Computed values

[DFT-r2SCAN] Ca₂PtZn₂ (C2/m, no. 12): formation energy = -0.61 eV per atom
[DFT-r2SCAN] SrGa₂Ge₂ (P3̄m1, no. 164): states at the Fermi level = 0.14 per eV per atom
[r²SCAN+rVV10] CsK₂AsS₄ (I4̄2m, no. 121): nearest neighbours (As–S) = 2.17 Å, nearest neighbours (K–S) = 3.06 Å, nearest neighbours (Cs–S) = 3.61 Å
[r²SCAN+rVV10] NaRhCl₄ (C2/c, no. 15): formation energy = -1.29 eV per atom
[DFT-r2SCAN] Y₂Co₃NiAs₄ (P4̄m2, no. 115): formation energy = -0.74 eV per atom
[r²SCAN+U] LiLa₂MoO₆ (P2₁/c, no. 14): elastic constant (C11) = 198 GPa, elastic constant (C12) = 70.5 GPa, elastic constant (C13) = 83.3 GPa, elastic constant (C22) = 118 GPa, elastic constant (C23) = 72.5 GPa, elastic constant (C33) = 178 GPa
[DFT-r2SCAN] Ni₃Pt (Cmcm, no. 63): mean Bader basin volume (Ni) = 10.6 Å³, mean Bader basin volume (Pt) = 16.2 Å³
[DFT-r2SCAN] Fr₂KInF₆ (Fm3̄m, no. 225): energy above hull = 0.0 meV/atom, density = 5.82 g/cm³, formation energy with spin-orbit coupling = -2.993 eV/atom
[r²SCAN+rVV10] Sb₂O₂(CO₃) (Cm, no. 8): calculated least direct gap = 3.09 eV, calculated band gap with spin-orbit coupling = 2.79 eV
[DFT-r2SCAN] Hf2Co3Ga4 (Fmmm): electrons per atom (filled shells, Ga 4p) = 2.3, band centre from the Fermi level (filled shells, Ga 4p) = -3.70 eV
[DFT-r2SCAN] KSb₄O₆I (P6/mmm, no. 191): energy above hull = 45 meV/atom, cohesive energy = 3.86 eV/atom, density = 4.50 g/cm³, formation energy with spin-orbit coupling = -1.399 eV/atom
[DFT-r2SCAN] SrSc₂Pt₃ (P4/mmm, no. 123): interband ε2 (0.5 eV) = 47, interband ε2 (0.75 eV) = 19, interband ε2 (1 eV) = 17, interband ε2 (1.25 eV) = 21, interband ε2 (1.5 eV) = 18, interband ε2 (2 eV) = 12
[DFT-r2SCAN] terbium gallium borate (R32, no. 155) (remark: 4f levels left out): calculated least direct gap = 5.82 eV
[r²SCAN+rVV10] C4H8Cl2CuN2O4 (C2/c): elastic constant (C11) = 42.2 GPa, elastic constant (C12) = 19.0 GPa, elastic constant (C13) = 16.3 GPa, elastic constant (C22) = 43.9 GPa, elastic constant (C23) = 18.0 GPa, elastic constant (C33) = 28.5 GPa
[DFT-r2SCAN] KCo₂In₉ (P6/mmm, no. 191): quadrupole coupling size (Co) = 5.57 MHz, highest NQR line (Co) = 1.19 MHz
[DFT-r2SCAN] RbLi₃U₄S₁₂ (Im3̄, no. 204): electron density of states mass = 12 m_e, effective density of conduction states at 300 K = 1e+21 per cm³, distance to the next conduction band of its spin = 0.00 eV, hole density of states mass = 40 m_e, effective density of valence states at 300 K = 6.3e+21 per cm³, distance to the next valence band of its spin = 0.00 eV